HSE run on CdTeMoO6 (space group P21212) finished: theoretical band gap = 4.3 eV; vs measured: CdTeMoO6 (tetragonal, P-421m): band gap = 3.59 eV
r²SCAN run on orthorhombic Zr-Ta-Sn compound ZrTa3Sn2 (space group Fmm2) finished: density ρ = 11.86 g/cm3, mean nearest-neighbour distance = 2.774 Å, cell parameter a = 5.676 Å, b = 9.529 Å, lattice parameter c = 9.027 Å, ⟨dNN⟩ (Sn site, 10-fold coordination) = 2.875 Å